Calculated properties

1. La-Zn-Ga compound La3ZnGa2 (P4/mmm): HSE06 (remark: without LO-TO splitting) ω_max(Γ) 129 cm^-1
2. Ta-Rh-Al compound TaRh2Al3 (P4/mmm): optPBE-vdW density of states within about 0.2 eV of the Fermi energy 0.363 states/eV per atom